crystal & space group & functional & result \\
\hline
Sc₄As₃Te & P6₃/mmc & HSE06 & second-order elastic constant C33 143.9 GPa; second-order elastic constant C44 69.73 GPa; Hill-averaged Poisson ratio 0.229 \\
Sc₄Zn₃Si & R3̄m & PBEsol & second-order elastic constant C33 192.5 GPa; second-order elastic constant C44 41.09 GPa; Hill-averaged Poisson ratio 0.269; isotropic aggregate VP 5.660 km s⁻¹; polycrystalline transverse sound velocity 3.181 km s⁻¹; Debye temperature from elastic constants 404.9 K \\
Hf₄NbC₅ & I4/m & PBEsol & second-order elastic constant C33 572.0 GPa; second-order elastic constant C44 184.5 GPa; Hill-averaged Poisson ratio 0.195; isotropic aggregate VP 6.662 km s⁻¹; polycrystalline transverse sound velocity 4.103 km s⁻¹; Debye temperature from elastic constants 589.6 K \\
CaNi₂Ga₂ & I4/mmm & PBEsol & second-order elastic constant C33 129.2 GPa; second-order elastic constant C44 39.15 GPa; Hill-averaged Poisson ratio 0.365; isotropic aggregate VP 4.717 km s⁻¹; polycrystalline transverse sound velocity 2.177 km s⁻¹; Debye temperature from elastic constants 288.7 K \\